formula	space group	system	theory	remark	result
m-O2Zr	-	rhodium on the zirconium site, charge +2, spin 3/2, about C1 symmetry, nucleus: O with 1 Rh at 1.83 Å and 2 Zr at 2.29 to 2.56 Å, 1.83 Å from the atom with the most spin	PBEsol on HSE06 geometries	a lower, rearranged state exists	a_iso(¹⁷O) -8.39 MHz; anisotropic ¹⁷O hyperfine coupling constant b (A∥ = a + 2b) 14.0 MHz; nuclear quadrupole coupling constant of ¹⁷O -3.14 MHz; local spin population from Voronoi analysis 0.547 electrons
Zn5 adsorbed on single-layer 1T-PtSe2	-	lowest-energy structure found, unreacted with the surface	PBEsol	the same calculation in r2SCAN+rVV10 missed its lab check; the flat form isn't level	binding energy per atom relative to isolated adatoms (positive = bound) 0.32 eV; E_(N−1) + E_1 − E_N (adsorbed clusters and isolated adatom) 0.59 eV; excess energy per atom relative to the bulk metal 0.89 eV; E_b = (E_slab + n E_atom − E_cluster/slab)/n 0.69 eV; E_3 + E_2 − E_N (adsorbed clusters, N the total number of atoms) 0.86 eV
beta-N4Si3	-	gallium on the silicon site, charge q = 0, spin moment 1 μ_B, orientationally averaged	HSE06 (partly with r²SCAN force constants) + T-matrix and Boltzmann transport	the same calculation in r2SCAN missed its lab check; leaves out scattering by the defect's spin or reorientation; may not be converged in the phonon mesh; this method makes the pure crystal's conductivity far too high	k_L (300 K, defect conc. 1e17 cm⁻³) 204 W/mK; lattice component of the thermal conductivity at 300 K with 1 × 10¹⁸ defects per cm³ 198 W/mK; lattice thermal conductivity (LTC) with 1 × 10^19 defects/cm^3 at T = 300 K 160 W/mK; k_ph (300 K, defect conc. 1e20 cm⁻³) 80.5 W/mK; phonon thermal conductivity at 300 K and a defect density of 1 × 10²¹ cm⁻³ 31.6 W/mK
reaction Ni(tmeda)Cl2* → Ni(tmeda)Cl* + Cl* on Al-terminated Ni2Al3(10-11)	-	tmeda: tetramethylethylenediamine	rev-vdW-DF2	it probably has a faster way to split	length of the breaking Ni-Cl bond in the transition state 2.79 angstrom; absolute value of the transition-state imaginary frequency, frozen slab 37 cm^-1; net Bader charge on the adsorbate in the activated complex -2.84 e; ZPE difference between transition state and initial state 0.00 eV
bulk GaP (F-43m) in which Se substitutes for 6.25% of the P (N_Se = 1.5×10²¹ cm⁻³)	-	neutral dopants in a periodic supercell, undoped r2SCAN lattice parameters, without SOC	r2SCAN	the same calculation in HSE06 missed its lab check	calculated doping-induced band gap change between the host-like band edges -0.012 eV
CH3OH* → CH3O* + H* on Ru(0001) precovered with 1.3 cod nm⁻²	-	1.59 nm² cell, cod: 1,5-cyclooctadiene	harmonic transition-state theory on optB88-vdW//rev-vdW-DF2	the same calculation in rev-vdW-DF2 missed its lab check on clean surfaces' barriers	log10 of the forward rate constant in s⁻¹ at 200 °C 7.7; log10 of the forward rate constant in s⁻¹ at 300 °C 8.6; log10 of the forward rate constant in s⁻¹ at 400 °C 9.2; log10 k_b (s⁻¹ per site, unit coverages) at 300 °C 2.6
GeSe in the amorphous state	-	reaction Ge-Ge + CH3OH → Ge-OCH3 + H-Ge of one molecule with one Ge-Ge bond, for one 2.47 Å bond taken as typical, between an attacked Ge with 2 Se and 2 Ge nearest neighbours and a leaving Ge with 2 Se and 2 Ge at 91°, 102° and 151° to the bond	transition-state theory on r²SCAN+rVV10	not checked against measurements; a learned potential made the glass; no tunnelling or back reaction	lg A at 25 °C (prefactor A in s⁻¹, incl. ZPVE contribution) 14.8; log₁₀ k (k in s⁻¹, from the reactant complex, 400 °C) -7.0; log10 per-bond rate (s⁻¹, equilibrated with 1 bar of gas, 400 °C) -10.5; lg A at 400 °C (prefactor A in s⁻¹, incl. ZPVE contribution) 13.4; log₁₀ k (k in s⁻¹, from the reactant complex, 900 °C) 1.3; log10 per-bond rate (s⁻¹, equilibrated with 1 bar of gas, 900 °C) -4.0
ordered Hf0.5Zr0.5O2	Pc, #7	interstitial hydrogen neighboring the oxygen vacancy, O site, 2 Hf + 2 Zr neighbours at a mean 2.19 Å, net moment 0 μB at charge -1 and 1 μB at charge -2, metastable form at charge -2	r2SCAN	one charge would lose its carrier to a band; the host also self-traps holes; such values missed their lab check	emission FWHM at 0 K for hole capture in charge state -2 0.46 eV
zinc-blende AlAs	F-43m	vacancy of As next to interstitial H, charge +2, atom: As with 4 Al at 2.40 to 2.50 Å, 4.0 Å from the defect	HSE06 ΔSCF on r²SCAN geometries	such values missed their lab check; one k-point can split like atoms by about 0.3 eV	E_B(As 3d) − E_B(As 3d, perfect crystal) 0.80 eV
monoclinic HfO2	P21/c	Zr on Hf's site next to Zr on Hf's site, charge -1, spin 1/2, about C1 symmetry, nucleus: Zr with 7 O at 2.10 to 2.27 Å, part of the defect, 3.29 Å from the atom with the most spin	DD-PBE0 on HSE06 geometries	-	local spin population from Voronoi analysis 0.236 electrons
gaseous Zn(OSiH3)	-	name: (siloxo)zinc	binary-encounter-Bethe (BEB) theory on G0W0 levels//ωB97X-D3(BJ)	not checked against measurements	Maxwellian electron-impact ionization rate coefficient at T_e = 2 eV 2.8e-16 m³/s; Maxwellian electron-impact ionization rate coefficient at T_e = 3 eV 2.1e-15 m³/s; Maxwellian electron-impact ionization rate coefficient at T_e = 5 eV 1.3e-14 m³/s; Maxwellian electron-impact ionization rate coefficient at T_e = 10 eV 6.4e-14 m³/s
clean amorphous InGaZnO4 surface	-	etch step F2(g) → F (on 1 O) + F (on 2 Zn) (F2 breaking its F-F bond), 1.16 nm² surface cell	r²SCAN+rVV10	a lower product lies off this path; one patch of a glass that a learned potential made; charges from the smooth valence density	overall Bader (AIM) charge on the atoms of gas-phase origin with the products adsorbed on the surface -0.91 e
gaseous WF6(SMe2)	-	name: (dimethyl sulfide)hexafluorotungsten	G0W0@ωB97X-D3(BJ)//ωB97X-D3(BJ)	not checked against measurements	vertical ionization energy from occupied level 13 (counted from the HOMO, degenerate levels as one) 16.4 eV; vertical ionization energy from occupied level 14 (counted from the HOMO, degenerate levels as one) 16.5 eV; vertical ionization energy from occupied level 15 (counted from the HOMO, degenerate levels as one) 17.3 eV; vertical ionization energy from occupied level 16 (counted from the HOMO, degenerate levels as one) 17.6 eV; vertical ionization energy from occupied level 17 (counted from the HOMO, degenerate levels as one) 17.7 eV; vertical ionization energy from occupied level 18 (counted from the HOMO, degenerate levels as one) 18.1 eV
Hf	P63/mmc, #194	[10-10] tensile deformation with full transverse and shear relaxation	r2SCAN	this method missed its lab check; in r2SCAN an instability sets in before the peak	ideal tensile strength (first maximum of the true stress) 13.9 GPa; σ_ideal/E 0.086
the reaction RhO(Cp)* → RhO* + (Cp)* on Rh(100)	-	-	harmonic transition-state theory on optB88-vdW//rev-vdW-DF2	the same calculation in rev-vdW-DF2 missed its lab check on barriers; a bond is so stretched that an adsorbate may be little more than its pieces	log10 of the forward rate constant in s⁻¹ at 200 °C 5.8; log10 of the forward rate constant in s⁻¹ at 300 °C 7.0; log10 of the forward rate constant in s⁻¹ at 400 °C 7.8
rutile SnO2	P42/mnm	vanadium (V, which isn't a vacancy) on Sn's site, net spin 0 μB at charge +1 and 1 μB at charge 0	HSE06	-	generalized coordinate change ΔQ, charge states +1/0 2.72 amu^½ Å; largest atomic displacement between the +1 and 0 charge states 0.14 angstrom
wurtzite AlN	P63mc	W on Al's site, net spin 2 μB at charge +1 and 3 μB at charge 0	r2SCAN	the spin is unsure	generalized coordinate change ΔQ, charge states +1/0 4.05 amu^½ Å; largest atomic displacement between the +1 and 0 charge states 0.27 angstrom
hexagonal GaN	-	indium on the gallium site neighboring cadmium on the gallium site, charge 0, spin 1/2, about Cs symmetry, nucleus: Ga with 4 N at 1.93 to 1.95 Å, 1.95 Å from the atom with the most spin, mean of 2 alike	HSE06	the isotropic part lacks core polarization	⁶⁹Ga A-tensor eigenvalue of least magnitude -80.8 MHz; ⁶⁹Ga A-tensor eigenvalue of intermediate magnitude -84.2 MHz; ⁶⁹Ga A-tensor eigenvalue of largest magnitude -84.9 MHz
interface-adjacent H interstitial in the HfO2/GaN(0001) heterostructure	-	0.1 Å into the GaN from interface 2, the N face, (000-1), of GaN against HfO2, bonded to 1 N at charge +1, bonded to 2 Hf at charge -1, Fermi level at the VBM of GaN, against H2 molecules	HSE06	one site in one model; not checked against measurements	formation energy (q = +1) -2.68 eV; formation energy (q = -1) 3.15 eV
amorphous In2O3	-	O atom (bonded to 4 In; 2.61 Å from the defect) at an O vacancy with one H 3.3 Å away (charge -1; as H on metal; the missing O was bonded to 3 In; the metals nearest to the vacant site are In at 1.4 Å, In at 1.9 Å, In at 2.3 Å, In at 3.1 Å and In at 3.8 Å)	LAK on r²SCAN geometries	such values missed their lab check; a learned potential made the glass; metals trap two of the electrons, and in HSE06 such forms are almost never as stable as charge +1; the sign means little, as η is near 1	¹⁷O NMR quadrupolar coupling parameter C_Q 1.99 MHz
amorphous indium gallium oxide with an atomic In:Ga ratio of 1:5	-	Ga atom (bonded to 4 O; 2.50 Å from the defect) at an O vacancy with one H 2.2 Å away (charge -1; as H on metal; the missing O was bonded to 3 Ga; the metals nearest to the vacant site are Ga at 1.5 Å, Ga at 1.6 Å, Ga at 2.2 Å, In at 3.2 Å and Ga at 3.4 Å)	r2SCAN	such values missed their lab check; a learned potential made the glass; metals trap two of the electrons, and in HSE06 such forms are almost never as stable as charge +1	⁷¹Ga quadrupolar coupling constant C_Q 8.9 MHz; EFG tensor asymmetry 0.28
cobalt atom replacing zirconium in a free-standing 1T-ZrSe2 monolayer	-	-	HSE06	depends on the cell's size; a charge is only barely stable; such values missed their lab check	(1−/0) CTL above the VBM 0.45 eV; (1−/0) CTL below the CBM 0.75 eV; (0/-1) transition level referenced to vacuum -5.73 eV
bare (111)-oriented copper surface	-	surface Cu atom (bonded to 9 Cu, and to Ga of the adsorbate; level with the adsorbate-free surface's top heavy atom; one of 3 alike) beside reacted GaBr3 (split into BrGa (on Cu) and 2 × Br (on Cu)), adsorbed at a surface density of 1.14 × 10¹⁴ per cm²	r²SCAN+rVV10	other products may be lower	smallest bond length d(Cu–Cu) 2.47 angstrom; max. Cu-Cu bond distance 2.55 angstrom; Cu(surface)-Ga(adsorbate) bond distance 2.39 angstrom
clean GaAs(110) surface with an adsorbed Nb_3 cluster	-	energetically best arrangement flat on the substrate	r²SCAN+rVV10	an atom lies within the surface; the flat form isn't level	minimum Nb–Nb distance within the cluster 2.56 angstrom; closest contact with a surface As atom 2.53 angstrom; Bader charge transfer from the cluster to the support (positive when the cluster loses electrons) 2.48 e; cluster net spin magnetic moment from Hirshfeld analysis 0.4 Bohr magnetons; E_adh, frozen free-cluster reference (positive = bound) 10.31 eV
hexagonal BN	-	nitrogen vacancy neighboring carbon on the boron site, at the measured lattice, charge -1, spin 1/2, about C1 symmetry, nucleus: C with 2 B at 1.55 to 1.71 Å and 1 N at 1.60 Å, part of the defect and with the most spin	r²SCAN on HSE06 geometries	this charge is never the stable one	local spin population from Voronoi analysis 0.624 electrons
near-interface W_Hf in an a-HfO2/a-SiO2 stack	-	0.3 Å from interface 2 in a-HfO2, coordinated by 7 O	r2SCAN	one site in one model; the same calculation in HSE06 missed its lab check	trap energy E_T − E_V for the 0/-1 transition, with respect to the a-HfO2 valence band 3.33 eV
amorphous indium gallium oxide with an atomic In:Ga ratio of 3:1	-	In atom (bonded to 6 O at 2.06 to 2.35 Å), non-defective cell, melt-quench realization 7	r2SCAN	such values missed their lab check, which had only other elements; a learned potential made the glass	C_Q(¹¹⁵In) 135 MHz; EFG tensor asymmetry 0.22
AlIr	Pm-3m, #221	I bound to the Ir vacancy	r2SCAN	not checked against measurements; the real crystal is probably full of vacancies, unlike this ideal one; the small cell strains the interstitial, raising its energy	log10 of the vacancy-to-host-atom ratio at which half of the iodine is trapped at 100 °C -85.5; log10 of the vacancy-to-host-atom ratio at which half of the iodine is trapped at 400 °C -47.3; log10 of the vacancy-to-host-atom ratio at which half of the iodine is trapped at 800 °C -29.6
polar orthorhombic (Pca21) Hf0.5Zr0.5O2 with Sr on 3.12% of the cation sites and compensating vacancies on 1.56% of the O sites	-	(111) film at -1% biaxial strain, one quasi-random Zr16Hf15SrO63 cell, uniform polarization reversal with oxygen crossing the cation planes, through Pbcm	r²SCAN+rVV10	not checked against measurements	ferroelectric switching barrier 141.2 meV per formula unit; energy difference between the reversed and initial states at fixed dopant positions 0.2 meV per formula unit; P_sp (half the switching charge along c) 64.1 μC cm⁻²; out-of-plane spontaneous polarization 37.7 μC cm⁻²
alpha-Al2O3	R-3c	C on O's site next to Mg on Al's site, charge -1, spin 1, about C1 symmetry, nucleus: Al with 5 O at 1.85 to 1.99 Å and 1 C at 2.07 Å, 2.07 Å from the atom with the most spin	PBEsol on HSE06 geometries	-	²⁷Al quadrupolar coupling constant -3.93 MHz; local spin population from Voronoi analysis 0.061 electrons
monoclinic Ga2O3	-	interstitial lithium neighboring zinc on the gallium site, charge +1, spin 1/2, on the Ga site with 4 O at a mean 1.84 Å, about C1 symmetry, nucleus: O with 2 Ga at 1.90 to 2.01 Å and 1 Zn at 1.92 Å, with the most spin	DD-PBE0 on HSE06 geometries	-	a_iso(¹⁷O) -81.8 MHz; anisotropic ¹⁷O hyperfine coupling constant b (A∥ = a + 2b) -101 MHz; nuclear quadrupole coupling constant of ¹⁷O -8.16 MHz; local spin population from Voronoi analysis 0.631 electrons
a-InGaZnO (In:Ga:Zn = 1:2:1)	-	O atom (bonded to 1 In, 1 Ga and 1 Zn; 3.09 Å from the defect) at an O vacancy (charge +2; the missing O was bonded to 2 In and 1 Ga; nearest metals Ga at 2.4 Å, In at 2.4 Å, In at 2.4 Å, Zn at 3.0 Å and In at 3.6 Å)	r2SCAN	not checked against measurements; a learned potential made the glass; without the cell's charged background, about 0.2 eV higher per unit of positive charge; with the core hole its sign may differ	O 1s BE shift (initial state only) vs. mean O BE of the defect-free film -0.02 eV; defect-induced initial-state shift in the O 1s binding energy of the same atom 0.32 eV